DFT results

α-cristobalite SiO2(101) with 4.9 single silanols per nm², band of the antisymmetric C-H stretch of CH3 bonded to C (6 modes per cell) at the reacting site after the step O-HfCl3* + tBuOH → O-HfCl2(OtBu)* + HCl (earlier: HfCl4 binds at O-H and loses Cl as HCl), 1.6 nm² cell by r²SCAN+rVV10 (remark: the product may have lower forms) -> mean length of the stretching bonds 1.094 Å, Cartesian force constant between the bond's two atoms (along the bond) 29.8 eV/Å²